DFT results

compound	space group	case	method	remark	result
TiSiC₂	P6₃mc, hexagonal	-	DFT (PBEsol)	doubtful	directional harmonic mean hole mass ⟨1/mh*⟩⁻¹ 1.564 m0
TiMoPt₂Ni₂	C2/m, monoclinic	(001) biaxial strain, ε = +1%	DFT (PBEsol)	-	N(E) within ~0.2 eV of EF 0.781 states/eV per atom